First-principles data

compound; space group; system; functional; remark; result; expt.
perovskite SrTiO3 with 1 Ga for Ti and 1 Nb for Ti in 8 formula units; -; lowest arrangement found, stress-free, space group P1, pseudocubic axes a ≤ b ≤ c; DFT-LDA; not checked against measurements; "length of lattice vector a 3.854 Å; b lattice parameter 3.854 Å; c-axis length 3.889 Å; V/f.u. 57.76 Å3; mean octahedron–anion–octahedron bond angle 170.6 °"; -
vacancy-compensated Sc-doped Pca2₁ HfO2, Sc on 6.25% of cation sites and vacancies on 1.56% of O sites; -; (001) film at -2% biaxial strain, one quasi-random Hf30Sc2O63 cell; r2SCAN meta-GGA; not checked against measurements; "unit-cell dimension a 5.135 Å; unit-cell parameter b 4.929 Å; unit-cell parameter c 5.136 Å"; -
CaAg2Ge2 (calcium silver germanide); I4/mmm; -; RPBE; -; "length of lattice vector a 4.4335 Å; c-axis length 11.0872 Å"; a = 4.33, c = 10.93 Å (ThCr2Si2 type)
AlN with 18.8% cation-site Ge doping compensated by 6.25% cation-site vacancies in the layered-hexagonal (h-BN-type) phase, layers held planar; -; stress-free, one quasi-random Al36Ge9N48 cell; r2SCAN meta-GGA; not checked against measurements; "unit-cell dimension a 3.282 Å; unit-cell parameter c 4.239 Å"; -
anatase TiO2 with 1 Ba for Ti and 1 O vacancy in 16 formula units; -; lowest arrangement found, stress-free, space group P1, the ideal anatase cell's axes a ≤ b; r²SCAN+rVV10; "not checked against measurements; the anatase cell is partly reconstructed"; "length of lattice vector a 3.775 Å; b lattice parameter 3.815 Å; c-axis length 9.677 Å; V/f.u. 34.82 Å3; maximum absolute deviation of the lattice angles α, β, γ from 90° 1.8 °"; -
B3-type GaN with cation-site occupancies of 16.7% Ca and 8.33% Ta; -; stress-free, one quasi-random Ga36Ca8Ta4N48 cell; DFT-LDA; not checked against measurements; unit-cell dimension a 4.599 Å; -
rs-AlN with 41.7 cation% Sc; -; stress-free, one quasi-random Al28Sc20N48 cell; r²SCAN+rVV10; -; unit-cell dimension a 4.253 Å; -
Ge-doped wurtzite AlN with Ge on 6.25% of cation sites and charge-compensating vacancies on 2.08% of cation sites; -; stress-free, one quasi-random Al44Ge3N48 cell; HSE06 hybrid DFT; not checked against measurements; "unit-cell dimension a 3.110 Å; unit-cell parameter c 4.976 Å"; -
AlN with 12.5% cation-site Si doping compensated by 4.17% cation-site vacancies in the layered-hexagonal (h-BN-type) phase, layers held planar; -; stress-free, one quasi-random Al40Si6N48 cell; r2SCAN meta-GGA; not checked against measurements; "unit-cell dimension a 3.264 Å; unit-cell parameter c 4.141 Å"; -
layered hexagonal AlN (layers constrained to be planar) with 25% of the cations replaced by B atoms that fill adjacent basal planes one after another; -; stress-free, Al36B12N48 cell; r²SCAN+rVV10; not checked against measurements; "unit-cell dimension a 3.268 Å; unit-cell parameter c 4.073 Å"; -
Ge-doped, O-deficient polar orthorhombic Pca2_1 ZrO2 with Ge on 3.12% of cation sites and uncompensated vacancies on 1.56% of O sites; -; stress-free, one quasi-random Zr31GeO63 cell; DFT-LDA; not checked against measurements; "unit-cell dimension a 5.219 Å; unit-cell parameter b 5.009 Å; unit-cell parameter c 5.041 Å"; -
zb-Al0.67Sc0.33N with 6.25% of the cations replaced by Be and 2.08% of the N sites left vacant for charge compensation; -; stress-free, one quasi-random Al29Sc16Be3N47 cell; r²SCAN+rVV10; not checked against measurements; unit-cell dimension a 4.508 Å; -